Simulation summary

formula	case	functional	remark	result
a-Si₃N₄ with 4.3 NH₂/nm² and 4.3 NH/nm²	RuO4 adsorbed on a full inhibitor layer of benzotriazole (bound by benzotriazole + NH2* → C6H4N3* + NH3; 3.4 per nm²), less one molecule per cell,, A = 1.16 nm² per cell	optB88-vdW//r2SCAN+rVV10	not checked against measurements; one patch of a glass that a learned potential made; the slab has a lower form	molecular adsorption energy (negative if bound) -0.81 eV
second transition state in the aqueous oxidation of the Ge-Ge bond of GeH(GeH3)F-GeH3 (a cluster model of germanium) by HO2⁻	3 further explicit waters, etchant at 1 mol/L, multistep oxidation; at this point: Ge-O forms, Ge-Ge breaks and O-O breaks	ωB97M-V/SMD//B3LYP-D4	-	Ge-Ge Wiberg bond order (bond to the leaving group) 0.62; central Ge atomic charge (IAO) 0.80 e; IAO partial charge of the leaving germanium atom 0.18 e
SiF⁻ + O dissociation channel of electron attachment to an isolated SiOF molecule	-	r2SCAN-D4//ωB97X-D3(BJ)	not checked against measurements	thermodynamic threshold energy at 0 K 4.87 eV
B2 YAg	-	r2SCAN + Boltzmann transport with electron-phonon scattering	this method missed its lab check on Hall coefficients for a constant mean free path	initial slope dρ_H/dB of the ordinary Hall resistivity at 295 K (negative if electron-like) 1.18 ×10⁻¹⁰ m³/C; 295 K carrier Hall mobility (phonon scattering only) 6.8 cm² V⁻¹ s⁻¹